We ran DFT-r2SCAN on the three-layer (111) twin lamella in Pd [Fm-3m, #225] (both faces together) (remark: rough) and found that its excess volume per unit fault area, ΔV/A is 0.04 angstrom.
We ran DFT-r2SCAN on the APB on (001) in Al3Sc [Pm-3m, #221] (with a shift of 1/2[110]) (remark: rough) and found that its excess volume per unit fault area, ΔV/A is 0.35 angstrom.
When the midpoint of the 1/6[11-2](111) slip path in a random fcc Ag0.75Zn0.25 alloy (without segregation) is calculated with DFT-r2SCAN (remark: rough), the out-of-plane expansion at the fault is 0.06 angstrom.
When the growth-type intrinsic stacking fault (I1) on (0001) in Y [P63/mmc, #194] is calculated with DFT-r2SCAN (remark: rough), the excess volume per unit fault area, ΔV/A is 0.06 angstrom.
We ran DFT-r2SCAN on the intrinsic SF on (111) in AlAs [F-43m, #216] (under 3% compressive strain along the plane's normal, counting the work against that constant stress) and found that its excess volume per unit fault area, ΔV/A is 0.03 angstrom and its electron potential-energy step across the fault, towards the cation face is 0.068 eV.
When the APB on (110) in ZnTe [F-43m, #216] (after sliding sideways from the ideal structure, with 2×10²⁰ free electrons per cm³) is calculated with DFT-r2SCAN, the excess volume per unit fault area, ΔV/A is 0.142 angstrom.
When the I2-type BSF on (0001) in Ru [P63/mmc, #194] (under 2% tensile biaxial strain in the plane) is calculated with DFT-r2SCAN (remark: rough), the excess volume per unit fault area, ΔV/A is 0.09 angstrom.
When the midpoint of the slip by 1/2[1-11] on (110) in a random bcc W0.75Ta0.25 alloy (without segregation) is calculated with DFT-r2SCAN (remark: rough), the out-of-plane expansion at the fault is 0.19 angstrom.
We ran DFT-r2SCAN on the APB on (110) in SiC [F-43m, #216] (after sliding sideways from the ideal structure, with 10×10²⁰ free holes per cm³) and found that its excess volume per unit fault area, ΔV/A is 0.063 angstrom.
When the inversion domain boundary of the type IDB* on (10-10) in BeO [P63mc] (under 2% compressive biaxial strain in the plane) is calculated with DFT-r2SCAN, the excess volume per unit fault area, ΔV/A is 0.028 angstrom.
We ran DFT-r2SCAN on the (111) intrinsic SF in a zincblende In0.5Al0.5P mixed crystal with randomly distributed alloy atoms (without segregation) and found that its out-of-plane expansion at the fault is 0.021 angstrom.
When the intrinsic fault in the (111) stacking of a random fcc Au0.917In0.083 alloy (without segregation) is calculated with DFT-r2SCAN (remark: rough), the out-of-plane expansion at the fault is 0.05 angstrom.
We ran DFT-r2SCAN on the stacking fault on (110) in WSi2 [I4/mmm] (with a shift of 1/4[1-11], under 3% tensile strain along the plane's normal, counting the work against that constant stress) (remark: rough) and found that its excess volume per unit fault area, ΔV/A is -0.02 angstrom.
When the I2-type BSF on (0001) in InN [P63mc, #186] (with 2×10²⁰ free electrons per cm³) is calculated with DFT-r2SCAN, the excess volume per unit fault area, ΔV/A is 0.038 angstrom.
When the coherent twin interface on the (111) plane in GaP [F-43m, #216] (a rotation twin, with 2×10²⁰ free electrons per cm³) is calculated with DFT-r2SCAN, the excess volume per unit fault area, ΔV/A is 0.013 angstrom.
When the intrinsic fault in the (111) stacking of a random fcc Ag0.75Mg0.25 alloy (without segregation) is calculated with DFT-r2SCAN (remark: rough), the out-of-plane expansion at the fault is 0.04 angstrom.
When the APB on (112) in BP [F-43m, #216] (mean of two inequivalent boundaries) is calculated with DFT-r2SCAN, the excess volume per unit fault area, ΔV/A is 0.007 angstrom.
When the intrinsic SF on (111) in BN [F-43m, #216] (under 2% compressive biaxial strain in the plane) is calculated with DFT-r2SCAN, the excess volume per unit fault area, ΔV/A is 0.034 angstrom and the electron potential-energy step across the fault, towards the cation face is 0.056 eV.
When the intrinsic SF on (111) in GaAs [F-43m, #216] (under 2% tensile biaxial strain in the plane) is calculated with DFT-r2SCAN, the excess volume per unit fault area, ΔV/A is 0.044 angstrom and the electron potential-energy step across the fault, towards the cation face is 0.010 eV.
When the three-layer (111) twin lamella in ZnSe [F-43m, #216] (both faces together) is calculated with DFT-r2SCAN, the excess volume per unit fault area, ΔV/A is 0.024 angstrom and the electron potential-energy step across the fault, towards the cation face is 0.013 eV.
We ran DFT-r2SCAN on the prismatic-plane stacking fault on (11-20) in InAs [P63mc, #186] (with a shift of 1/2[1-101]) and found that its excess volume per unit fault area, ΔV/A is 0.29 angstrom.
When the coherent twin interface on the (112) plane in Ta [Im-3m, #229] (after sliding sideways from the ideal structure, under 2% compressive biaxial strain in the plane) is calculated with DFT-r2SCAN (remark: rough), the excess volume per unit fault area, ΔV/A is 0.05 angstrom.
We ran DFT-r2SCAN on the coherent twin interface on the (111) plane in Si [Fd-3m, #227] (with 2×10²⁰ free holes per cm³) and found that its excess volume per unit fault area, ΔV/A is 0.025 angstrom.
When the coherent twin interface on the (10-12) plane in Ti [P63/mmc, #194] is calculated with DFT-r2SCAN (remark: rough), the excess volume per unit fault area, ΔV/A is -0.06 angstrom.